Calculated properties

Calculations on a freestanding (101)-oriented tetragonal Hf0.5Zr0.5O2 (P42/nmc) thin film with a thickness of 6 cation layers (indexed on a 3.6 × 3.6 × 5.2 Å cell, Hf and Zr in alternate planes, bare, doped with 2 N for O and 1 O vacancy per 45 Å² cell, dopants in the outermost cation layer) with r2SCAN+rVV10 (remark: not checked against measurements; the doped film is only metastable; the k-mesh can miss a band edge) yield an ionisation energy I for the face near the dopant sites of 6.32 eV, an ionization energy at the surface far from the dopants of 6.12 eV, an electron affinity (E_vac − EC), near-dopant face of 2.97 eV, a χ (surface far from the dopants) of 2.77 eV and a computed band gap Eg (counting any surface states) of 3.36 eV. With one-shot HSE06 on r2SCAN+rVV10 orbitals and geometries, we obtain for a substrate-free HfO2 film 6 cation layers thick, cut parallel to the (100) plane of the monoclinic P21/c crystal (each surface carrying 2 added HF per 27 Å²) (remark: not checked against measurements; sensitive to the arrangement of H; the k-mesh can miss a band edge) an ionisation potential averaged over the two faces of 8.71 eV, an electron affinity χ (two-surface average) of 2.76 eV and a computed band gap Eg (counting any surface states) of 5.95 eV. Calculations on an antipolar Pbca ZrO2 (010) slab in vacuum (6 cation layers) (indexed with a = 10.1 Å, b = 5.3 Å, c = 5.1 Å, 2 × (O → 2 F) per 51 Å² surface cell on each side) with r2SCAN+rVV10 (remark: the same calculation in HSE06 missed its lab check; the k-mesh can miss a band edge) yield an ionisation energy I from bulk Ev (mean of top and bottom faces) of 8.32 eV.